Calculations on the fcc Cu Σ9 (221)[11̄0] symmetrical tilt grain boundary containing Mn (solute in place of Cu, solute density per area 5.21 nm⁻²) with r²SCAN yield a minimum Mn-Cu internuclear distance of 2.46 Å, a smallest distance between two Mn atoms of 2.53 Å, a Mn solute Bader net charge of 0.58 e, an additional expansion perpendicular to the boundary plane vs. the clean boundary of 0.08 Å and a μ(Mn solute) of 3.88 μB. With r²SCAN, we obtain for Mn substituting for Al at the (112)[1-10] symmetric tilt grain boundary in θ-CuAl2 (1.21 solute atoms per nm²) (remark: may include another fault beside the boundary; a lower structure may exist) a minimum Mn-Cu internuclear distance of 2.64 Å, a minimum Mn-Al internuclear distance of 2.68 Å, an additional expansion perpendicular to the boundary plane vs. the clean boundary of -0.03 Å and a μ(Mn solute) of 3.71 μB.